When Sc2PN (P4/mmm) is calculated with RPA@r²SCAN (remark: doubtful: the cell and its end members may not have kept one structure), the ScN–ScP mixing energy (Fm-3m endmembers as reference) is 433.3 meV per atom.